DFT results

Formula, Symmetry, Case, Theory, Remark, Result
diamond cubic Si, Fd-3m, "N_Si, charge -1, C3v symmetry, local vibrational mode: the only one, 2-fold degenerate", r2SCAN, -, ν_harm(¹⁵N) − ν_harm(¹⁴N) for isotopic substitution of the defect N -17.9 cm^-1
monoclinic HfO2, P21/c, "C on O's site next to Zr on Hf's site, charge +3, at a 3-fold site of O, C1 symmetry, local vibrational mode: the highest of 2", r2SCAN, "its lab check passed, but had no case like this", harmonic isotope shift ν(¹³C) − ν(¹²C) for substitution of the defect C atom -24.2 cm^-1; change in harmonic vibrational frequency on ¹⁸O labelling of one ¹⁶O lying 1.39 Å from the C of the defect -16.9 cm^-1
4H-SiC, -, "Cl_C–N_i complex, 4H polytype, charge 0, Cs symmetry, local vibrational mode: the only one found about its light atoms", r2SCAN, -, ν_harm(¹⁵N) − ν_harm(¹⁴N) for isotopic substitution of the defect N -28.0 cm^-1
α-Al2O3, -, "C_O–C_O complex, charge +2, C1 symmetry, local vibrational mode: the only one, mainly a stretch of C-C", r2SCAN, "its lab check passed, but had no case like this", ¹²C→¹³C isotope shift of the harmonic frequency with both defect C atoms substituted -73.1 cm^-1
α-quartz SiO2, P3221, "C on O's site next to C on Si's site, charge +2, C1 symmetry, local vibrational mode: the 2nd highest of 4, mainly a stretch of O-C", r2SCAN, "its lab check passed, but had no case like this", ¹²C→¹³C isotope shift of the harmonic frequency with both defect C atoms substituted -34.8 cm^-1; change in harmonic vibrational frequency on ¹⁸O labelling of one ¹⁶O lying 1.25 Å from the C of the defect -33.9 cm^-1